Simulation summary

## Fe<sub>2</sub>RuPd<sub>2</sub>Ni<sub>3</sub> (space group Pmm2, orthorhombic), (010) plane strained biaxially by +1.5%, remaining dimensions unchanged
DFT-PBE results
average distance from each atom to its closest neighbor: 2.572 Å
shortest Ni–neighbor distance in the first coordination shell: 2.514 Å
longest Ni–X distance (X = first-shell neighbor): 2.684 Å

## BaCaTi<sub>2</sub>O<sub>6</sub> (space group P4/mmm, tetragonal), [110], [001] shear strain component = +5.4%
DFT-PBE results
average distance from each atom to its closest neighbor: 2.077 Å
shortest Ti–neighbor distance in the first coordination shell: 1.894 Å
longest Ti–X distance (X = first-shell neighbor): 2.064 Å